Relaxed structures from a DFT study of interstitial N at the Frank partial of vacancy type in Si (Fd-3m)

They can include metastable forms and reference structures, such as a clean host or a free molecule. Learned potentials proposed many of the starting structures, and made any amorphous part.

The defect in the dipole's cell (NSi616, charge +1), relaxed in r2SCAN:
617
Lattice="21.269 -20.057 -2.2998 19.0102 20.057 1.6686 0 0 15.3992" pbc="T T T"
Si 34.03 -6.052 -0.563
Si 34.036 -3.658 -0.568
Si 36.269 -2.793 -0.593
Si 31.85 -7.045 -0.523
Si 29.574 -3.213 -0.507
Si 22.997 -13.392 -0.358
Si 23.026 -11.042 -0.367
Si 29.715 -10.6 -0.441
Si 25.256 -10.178 -0.398
Si 25.284 -7.823 -0.402
Si 20.738 -7.304 -0.368
Si 27.477 -6.84 -0.44
Si 20.725 -4.998 -0.374
Si 27.499 -4.477 -0.433
Si 16.346 -4.168 -0.356
Si 22.925 -4.228 -0.391
Si 22.744 -1.948 -0.39
Si 18.614 -1.138 -0.393
Si 24.848 -1.122 -0.405
Si 18.435 -17.278 -0.315
Si 20.71 -16.527 -0.332
Si 20.741 -14.177 -0.332
Si 16.196 -13.314 -0.287
Si 16.205 -10.953 -0.288
Si 18.486 -10.34 -0.327
Si 18.498 -8.023 -0.343
Si 14.023 -6.876 -0.294
Si 14.039 -4.542 -0.336
Si 29.494 -0.773 -0.307
Si 26.983 1.513 -0.266
Si 11.766 -9.705 -0.185
Si 11.733 -7.318 -0.159
Si 7.361 -6.05 -0.079
Si 7.393 -3.633 -0.038
Si 9.663 -2.883 -0.047
Si 0.564 0.39 0.037
Si 2.814 -0.382 0.053
Si 7.314 0.438 0.134
Si 9.55 -0.348 0.24
Si 27.737 -0.117 1.197
Si 13.187 -1.365 1.261
Si 33.06 -0.451 1.327
Si 39.689 -0.38 1.32
Si 30.892 0.398 1.298
Si 37.436 0.395 1.31
Si 30.721 -6.325 1.421
Si 30.732 -3.894 1.426
Si 32.919 -2.884 1.37
Si 15.466 -1.137 1.412
Si 30.655 2.931 1.419
Si 32.911 3.677 1.4
Si 32.933 6.093 1.428
Si 26.372 -13.261 1.54
Si 26.399 -10.886 1.526
Si 28.58 -9.886 1.491
Si 28.614 -7.497 1.488
Si 24.114 -7.168 1.527
Si 24.101 -4.849 1.531
Si 26.288 -3.936 1.49
Si 19.65 -1.92 1.532
Si 26.029 -1.661 1.5
Si 15.441 1.128 1.512
Si 28.561 7.366 1.508
Si 28.528 9.753 1.529
Si 21.86 -17.288 1.591
Si 24.12 -16.492 1.577
Si 17.326 -14.119 1.631
Si 24.143 -14.13 1.566
Si 19.601 -13.424 1.599
Si 19.624 -11.087 1.594
Si 21.877 -10.327 1.563
Si 15.119 -10.086 1.645
Si 21.89 -7.998 1.554
Si 15.115 -7.742 1.625
Si 17.405 -7.237 1.587
Si 17.426 -4.94 1.569
Si 19.647 -4.226 1.557
Si 12.969 -3.651 1.587
Si 21.805 -1.155 1.57
Si 21.761 1.145 1.633
Si 17.55 1.949 1.581
Si 23.965 4.179 1.63
Si 26.275 6.908 1.613
Si 21.791 8.039 1.643
Si 21.804 10.358 1.648
Si 24.084 10.983 1.617
Si 24.096 13.345 1.629
Si 12.845 -10.632 1.723
Si 23.921 1.902 1.692
Si 17.366 4.227 1.665
Si 12.777 4.42 1.734
Si 26.264 4.572 1.663
Si 19.566 5.005 1.651
Si 19.553 7.311 1.667
Si 14.994 7.806 1.712
Si 15.024 10.166 1.723
Si 17.252 11.042 1.69
Si 17.279 13.394 1.696
Si 19.535 14.186 1.671
Si 19.561 16.536 1.683
Si 21.834 17.292 1.67
Si 8.417 -6.991 1.83
Si 10.661 -6.363 1.791
Si 10.665 -3.945 1.836
Si 12.804 6.798 1.755
Si 10.561 10.602 1.783
Si 3.975 -3.55 1.918
Si 6.247 -2.801 1.904
Si 10.696 3.143 1.931
Si 6.231 3.658 1.938
Si 6.242 6.051 1.912
Si 8.421 7.052 1.88
Si 6.194 -0.389 2.034
Si 3.955 0.406 1.989
Si 3.995 2.799 1.951
Si 10.568 0.678 2.222
N 28.287 0.314 2.796
Si 12.614 -0.118 3.13
Si 29.778 -0.518 3.194
Si 31.868 -7.064 3.33
Si 34.042 -6.056 3.292
Si 34.06 -3.662 3.288
Si 29.562 -3.072 3.315
Si 36.29 -2.79 3.263
Si 36.356 -0.396 3.257
Si 34.143 0.415 3.253
Si 34.046 2.831 3.315
Si 36.311 3.574 3.29
Si 29.717 -10.603 3.409
Si 25.29 -7.803 3.45
Si 27.477 -6.787 3.415
Si 27.5 -4.401 3.422
Si 16.472 -1.899 3.351
Si 18.619 -1.138 3.441
Si 14.231 1.584 3.431
Si 29.666 3.99 3.374
Si 29.645 6.408 3.404
Si 31.884 7.038 3.369
Si 18.446 -17.274 3.542
Si 20.717 -16.523 3.522
Si 20.746 -14.173 3.521
Si 23.002 -13.386 3.495
Si 23.031 -11.035 3.485
Si 18.489 -10.336 3.524
Si 25.26 -10.163 3.455
Si 18.505 -8.018 3.509
Si 20.745 -7.296 3.485
Si 20.739 -4.988 3.481
Si 14.041 -4.542 3.513
Si 16.348 -4.167 3.492
Si 22.943 -4.217 3.469
Si 22.842 -1.931 3.493
Si 24.981 -1.139 3.515
Si 18.577 1.162 3.497
Si 20.726 1.93 3.544
Si 25.184 7.778 3.536
Si 25.178 10.123 3.532
Si 27.45 10.679 3.469
Si 16.198 -13.311 3.565
Si 16.208 -10.95 3.564
Si 14.025 -6.876 3.555
Si 25.031 1.118 3.581
Si 27.375 3.628 3.562
Si 13.979 3.868 3.631
Si 20.666 4.237 3.566
Si 16.168 4.82 3.601
Si 22.883 4.955 3.553
Si 16.162 7.147 3.627
Si 22.898 7.256 3.558
Si 18.388 7.995 3.597
Si 18.405 10.328 3.608
Si 20.658 11.1 3.578
Si 20.683 13.439 3.589
Si 16.133 14.136 3.626
Si 22.959 14.145 3.562
Si 16.153 16.5 3.629
Si 18.41 17.3 3.612
Si 11.767 -9.706 3.664
Si 11.734 -7.318 3.69
Si 11.667 7.493 3.692
Si 11.702 9.883 3.697
Si 13.881 10.885 3.655
Si 13.907 13.262 3.656
Si 7.36 -6.048 3.77
Si 7.392 -3.632 3.812
Si 9.662 -2.883 3.803
Si 9.549 3.89 3.85
Si 9.562 6.32 3.803
Si 2.812 -0.381 3.902
Si 0.562 0.392 3.888
Si 27.342 1.298 3.896
Si 7.366 2.874 3.866
Si 7.308 0.439 3.985
Si 9.546 -0.348 4.09
Si 13.196 -1.367 5.108
Si 33.03 -0.433 5.145
Si 30.838 0.407 5.124
Si 30.72 -6.316 5.246
Si 30.729 -3.883 5.208
Si 32.917 -2.871 5.205
Si 39.714 -0.381 5.189
Si 37.478 0.399 5.19
Si 28.579 -9.881 5.336
Si 28.615 -7.489 5.328
Si 15.477 -1.137 5.258
Si 30.652 2.936 5.282
Si 32.913 3.676 5.257
Si 32.936 6.092 5.28
Si 28.566 7.361 5.347
Si 21.86 -17.289 5.447
Si 24.12 -16.492 5.43
Si 24.143 -14.13 5.417
Si 26.372 -13.26 5.39
Si 19.627 -11.084 5.444
Si 26.4 -10.884 5.375
Si 21.881 -10.319 5.414
Si 21.899 -7.987 5.407
Si 17.403 -7.239 5.436
Si 24.126 -7.145 5.382
Si 17.425 -4.941 5.418
Si 24.124 -4.819 5.391
Si 19.645 -4.226 5.406
Si 26.313 -3.874 5.378
Si 12.97 -3.651 5.436
Si 19.641 -1.92 5.368
Si 21.793 -1.156 5.405
Si 15.448 1.128 5.354
Si 17.558 1.948 5.414
Si 26.281 6.897 5.445
Si 28.529 9.749 5.375
Si 17.324 -14.12 5.482
Si 19.601 -13.422 5.45
Si 15.116 -10.088 5.495
Si 15.112 -7.744 5.475
Si 26.12 -1.58 5.5
Si 21.783 1.145 5.453
Si 23.952 1.889 5.486
Si 17.366 4.226 5.511
Si 23.973 4.168 5.463
Si 26.274 4.555 5.464
Si 19.566 5.004 5.493
Si 19.553 7.311 5.513
Si 21.791 8.039 5.485
Si 21.803 10.359 5.494
Si 17.251 11.044 5.538
Si 24.082 10.988 5.461
Si 24.095 13.348 5.477
Si 17.28 13.396 5.545
Si 19.534 14.188 5.519
Si 19.561 16.539 5.533
Si 21.834 17.293 5.519
Si 12.842 -10.635 5.572
Si 10.662 -6.362 5.64
Si 12.776 4.422 5.581
Si 12.803 6.8 5.603
Si 14.993 7.808 5.56
Si 15.024 10.167 5.572
Si 10.568 10.59 5.635
Si 8.417 -6.99 5.678
Si 10.665 -3.944 5.685
Si 8.421 7.05 5.73
Si 3.974 -3.548 5.769
Si 6.246 -2.8 5.755
Si 3.946 0.406 5.845
Si 3.993 2.798 5.803
Si 10.695 3.144 5.779
Si 6.23 3.657 5.789
Si 6.242 6.05 5.763
Si 6.189 -0.388 5.887
Si 27.733 0.108 5.932
Si 10.568 0.678 6.068
Si 29.742 -0.676 6.908
Si 12.614 -0.117 6.971
Si 34.038 -6.05 7.138
Si 34.048 -3.655 7.13
Si 29.601 -3.15 7.138
Si 36.282 -2.79 7.111
Si 36.33 -0.396 7.104
Si 34.107 0.41 7.091
Si 36.308 3.573 7.142
Si 31.86 -7.052 7.168
Si 16.48 -1.898 7.2
Si 34.041 2.827 7.167
Si 29.628 3.994 7.222
Si 31.875 7.034 7.217
Si 22.998 -13.389 7.345
Si 23.029 -11.037 7.335
Si 29.717 -10.599 7.254
Si 25.259 -10.166 7.304
Si 25.292 -7.807 7.3
Si 20.738 -7.302 7.334
Si 27.483 -6.804 7.266
Si 20.729 -4.995 7.331
Si 27.517 -4.427 7.277
Si 16.348 -4.166 7.341
Si 22.929 -4.221 7.32
Si 18.629 -1.138 7.29
Si 18.579 1.162 7.33
Si 14.23 1.586 7.27
Si 29.631 6.411 7.255
Si 27.449 10.679 7.314
Si 18.43 -17.278 7.397
Si 20.708 -16.527 7.374
Si 20.74 -14.177 7.372
Si 16.187 -13.319 7.413
Si 16.201 -10.956 7.413
Si 18.483 -10.342 7.373
Si 18.498 -8.023 7.359
Si 14.024 -6.875 7.405
Si 14.041 -4.541 7.363
Si 22.757 -1.941 7.354
Si 24.859 -1.113 7.387
Si 20.729 1.931 7.365
Si 27.323 3.693 7.409
Si 20.663 4.237 7.407
Si 16.168 4.822 7.446
Si 22.88 4.952 7.386
Si 22.897 7.254 7.398
Si 25.181 7.781 7.366
Si 18.387 7.998 7.443
Si 25.176 10.125 7.372
Si 20.657 11.102 7.424
Si 20.681 13.441 7.438
Si 22.957 14.147 7.411
Si 11.764 -9.705 7.513
Si 11.734 -7.317 7.54
Si 24.834 1.153 7.496
Si 13.979 3.87 7.478
Si 16.162 7.149 7.474
Si 11.67 7.489 7.545
Si 18.404 10.33 7.456
Si 13.885 10.882 7.508
Si 13.913 13.259 7.511
Si 16.138 14.134 7.48
Si 16.16 16.497 7.485
Si 18.416 17.299 7.467
Si 7.36 -6.049 7.619
Si 11.707 9.878 7.551
Si 7.393 -3.632 7.661
Si 9.663 -2.883 7.652
Si 27.101 1.408 7.727
Si 7.368 2.873 7.716
Si 9.552 3.889 7.7
Si 9.564 6.319 7.653
Si 2.81 -0.382 7.768
Si 0.557 0.391 7.762
Si 7.313 0.438 7.834
Si 9.551 -0.348 7.94
Si 30.719 0.383 8.878
Si 13.19 -1.364 8.952
Si 32.943 -0.426 8.971
Si 30.72 -6.327 9.098
Si 30.735 -3.897 9.067
Si 32.905 -2.866 9.05
Si 15.468 -1.135 9.098
Si 39.671 -0.381 9.054
Si 37.407 0.394 9.061
Si 30.615 2.925 9.111
Si 32.885 3.665 9.1
Si 32.922 6.084 9.128
Si 26.372 -13.262 9.238
Si 26.4 -10.887 9.224
Si 28.58 -9.89 9.186
Si 28.617 -7.502 9.179
Si 24.123 -7.147 9.228
Si 24.121 -4.821 9.235
Si 26.309 -3.871 9.212
Si 19.624 -1.923 9.235
Si 15.442 1.13 9.193
Si 17.55 1.951 9.246
Si 28.553 7.371 9.195
Si 28.526 9.756 9.225
Si 21.862 -17.29 9.293
Si 24.121 -16.493 9.278
Si 17.311 -14.129 9.332
Si 24.143 -14.13 9.265
Si 19.591 -13.429 9.3
Si 19.621 -11.089 9.293
Si 21.877 -10.323 9.263
Si 15.112 -10.091 9.345
Si 21.896 -7.99 9.255
Si 15.109 -7.747 9.325
Si 17.399 -7.242 9.286
Si 17.419 -4.944 9.268
Si 19.638 -4.229 9.257
Si 12.969 -3.649 9.284
Si 26.054 -1.582 9.318
Si 21.77 -1.152 9.285
Si 21.679 1.148 9.325
Si 23.938 4.198 9.323
Si 26.232 4.612 9.303
Si 19.563 5.008 9.337
Si 26.26 6.938 9.292
Si 21.789 8.041 9.327
Si 21.802 10.36 9.339
Si 24.082 10.988 9.306
Si 24.095 13.348 9.324
Si 12.838 -10.636 9.421
Si 23.81 1.928 9.383
Si 17.364 4.228 9.357
Si 12.78 4.418 9.433
Si 19.551 7.314 9.358
Si 14.996 7.805 9.413
Si 15.025 10.166 9.426
Si 17.253 11.042 9.391
Si 17.28 13.395 9.401
Si 19.535 14.186 9.374
Si 19.561 16.537 9.389
Si 21.834 17.292 9.374
Si 8.417 -6.99 9.528
Si 10.661 -6.362 9.489
Si 10.665 -3.944 9.534
Si 12.806 6.796 9.456
Si 10.566 10.599 9.48
Si 3.977 -3.553 9.62
Si 6.248 -2.802 9.605
Si 27.664 0.114 9.649
Si 10.699 3.142 9.63
Si 6.233 3.658 9.638
Si 6.244 6.051 9.611
Si 8.422 7.053 9.578
Si 6.198 -0.39 9.736
Si 3.959 0.406 9.695
Si 3.997 2.798 9.653
Si 10.575 0.677 9.921
Si 29.639 -0.681 10.699
Si 12.625 -0.116 10.826
Si 31.854 -7.052 11.025
Si 34.027 -6.045 10.992
Si 34.027 -3.646 10.984
Si 29.574 -3.152 10.979
Si 36.26 -2.79 10.967
Si 16.449 -1.901 11.048
Si 36.221 -0.397 10.983
Si 33.932 0.402 10.98
Si 33.999 2.821 11.02
Si 36.283 3.562 10.993
Si 29.719 -10.607 11.104
Si 25.288 -7.812 11.145
Si 27.477 -6.814 11.11
Si 27.505 -4.438 11.115
Si 18.587 -1.135 11.137
Si 14.246 1.585 11.126
Si 29.602 4.006 11.054
Si 29.621 6.42 11.101
Si 31.867 7.032 11.065
Si 18.433 -17.279 11.236
Si 20.709 -16.527 11.218
Si 20.74 -14.177 11.218
Si 22.997 -13.39 11.192
Si 23.028 -11.039 11.183
Si 18.48 -10.346 11.223
Si 25.257 -10.17 11.152
Si 18.496 -8.026 11.208
Si 20.737 -7.305 11.184
Si 20.726 -4.998 11.18
Si 14.035 -4.544 11.212
Si 16.34 -4.17 11.191
Si 22.929 -4.226 11.167
Si 22.771 -1.946 11.217
Si 18.516 1.164 11.187
Si 20.647 1.944 11.227
Si 27.292 3.744 11.225
Si 22.86 4.981 11.246
Si 25.169 7.8 11.222
Si 25.171 10.138 11.225
Si 27.448 10.681 11.167
Si 16.178 -13.326 11.263
Si 16.196 -10.961 11.262
Si 14.02 -6.878 11.254
Si 24.886 -1.123 11.254
Si 24.768 1.143 11.329
Si 13.982 3.867 11.33
Si 20.646 4.249 11.262
Si 16.172 4.817 11.299
Si 16.166 7.145 11.326
Si 22.883 7.276 11.252
Si 18.392 7.993 11.295
Si 18.407 10.325 11.308
Si 20.66 11.096 11.276
Si 20.684 13.435 11.289
Si 16.131 14.137 11.332
Si 22.961 14.141 11.263
Si 16.146 16.502 11.338
Si 18.405 17.299 11.32
Si 11.762 -9.707 11.363
Si 11.731 -7.32 11.389
Si 27.029 1.464 11.412
Si 11.669 7.493 11.393
Si 11.703 9.884 11.399
Si 13.881 10.887 11.358
Si 13.904 13.265 11.362
Si 7.361 -6.05 11.471
Si 7.394 -3.633 11.511
Si 9.664 -2.883 11.503
Si 9.553 3.889 11.548
Si 9.565 6.319 11.5
Si 2.816 -0.384 11.607
Si 0.565 0.39 11.597
Si 7.37 2.873 11.565
Si 7.317 0.438 11.683
Si 9.553 -0.348 11.79
Si 13.192 -1.364 12.811
Si 30.352 0.422 12.788
Si 30.704 -3.89 12.927
Si 32.87 -2.882 12.918
Si 32.735 -0.451 12.903
Si 39.686 -0.384 12.878
Si 37.43 0.393 12.872
Si 28.58 -9.898 13.032
Si 28.61 -7.514 13.024
Si 30.703 -6.325 12.952
Si 15.471 -1.137 12.964
Si 30.557 2.959 12.969
Si 32.859 3.655 12.954
Si 32.907 6.08 12.979
Si 21.86 -17.29 13.139
Si 24.12 -16.494 13.125
Si 24.142 -14.132 13.114
Si 19.596 -13.426 13.147
Si 26.371 -13.266 13.087
Si 19.624 -11.086 13.142
Si 26.398 -10.892 13.072
Si 21.88 -10.32 13.112
Si 21.901 -7.986 13.104
Si 17.396 -7.244 13.135
Si 24.131 -7.144 13.078
Si 17.414 -4.947 13.117
Si 24.128 -4.813 13.082
Si 19.631 -4.232 13.104
Si 26.329 -3.868 13.059
Si 12.969 -3.65 13.136
Si 19.587 -1.927 13.07
Si 26.178 -1.56 13.139
Si 21.722 -1.15 13.106
Si 15.444 1.128 13.064
Si 17.552 1.949 13.132
Si 26.255 6.945 13.141
Si 28.551 7.366 13.05
Si 28.524 9.753 13.077
Si 17.317 -14.125 13.178
Si 15.112 -10.091 13.195
Si 15.107 -7.747 13.174
Si 21.629 1.15 13.156
Si 23.746 1.946 13.198
Si 17.364 4.227 13.215
Si 23.932 4.211 13.168
Si 26.231 4.621 13.157
Si 19.563 5.006 13.201
Si 19.552 7.313 13.217
Si 21.79 8.041 13.192
Si 21.803 10.36 13.197
Si 17.253 11.04 13.24
Si 24.083 10.984 13.166
Si 24.097 13.345 13.18
Si 17.279 13.393 13.247
Si 19.535 14.184 13.221
Si 19.561 16.534 13.235
Si 21.835 17.29 13.221
Si 12.838 -10.635 13.272
Si 10.661 -6.363 13.34
Si 27.742 0.277 13.327
Si 12.78 4.42 13.282
Si 12.805 6.799 13.304
Si 14.996 7.805 13.261
Si 15.025 10.165 13.273
Si 10.564 10.597 13.333
Si 8.417 -6.992 13.38
Si 10.665 -3.945 13.385
Si 8.423 7.047 13.427
Si 3.977 -3.551 13.469
Si 6.248 -2.802 13.454
Si 3.958 0.405 13.54
Si 3.997 2.797 13.501
Si 10.697 3.144 13.48
Si 6.233 3.656 13.487
Si 6.244 6.049 13.46
Si 6.197 -0.389 13.584
Si 10.57 0.679 13.771
Si 12.614 -0.117 14.679
Si 36.278 -0.401 14.772
Si 34.022 0.402 14.757
Si 36.295 3.566 14.833
Si 16.468 -1.9 14.91
Si 34.019 2.821 14.856
Si 29.616 4.001 14.943
Si 31.871 7.035 14.919
Si 14.232 1.585 14.983
Si 29.626 6.418 14.961
Si 27.449 10.678 15.019
Si 24.743 1.147 15.088
Si 18.559 1.162 15.062
Si 20.703 1.934 15.118
Si 27.3 3.781 15.091
Si 20.659 4.24 15.12
Si 22.875 4.963 15.112
Si 22.893 7.262 15.113
Si 25.18 7.778 15.091
Si 18.389 7.995 15.149
Si 25.176 10.123 15.084
Si 20.659 11.099 15.129
Si 20.683 13.437 15.14
Si 22.96 14.143 15.113
Si 13.979 3.869 15.182
Si 16.168 4.82 15.152
Si 16.163 7.147 15.177
Si 11.668 7.493 15.244
Si 18.405 10.327 15.158
Si 13.881 10.885 15.205
Si 13.904 13.262 15.207
Si 16.132 14.134 15.177
Si 16.148 16.497 15.181
Si 18.406 17.296 15.164
Si 11.702 9.884 15.25
Si 7.369 2.874 15.415
Si 9.551 3.89 15.4
Si 9.563 6.321 15.353
